{"formula": "AlZn2KS4", "sg": "I-42m", "xc": "r2SCAN meta-GGA", "lowest zone-center optical phonon frequency (negative if imaginary) [cm⁻¹]": 81.02, "average ε_∞": 4.848, "direction-averaged n(0)": 2.202, "n_e − n_o": -0.158}